First-principles data

Formula, System, Method, Remark, "Electrostatic potential jump across the slab, top minus bottom vacuum [V]"
2D heterojunction of monolayer GaS and polar α-In2Se3-structured monolayer Ga2Te3, "(2×2)/(√3×√3)R30° supercell, polar layer strained to match, polarization pointing away from GaS on its octahedral side", rev-vdW-DF2, not checked against measurements, -0.666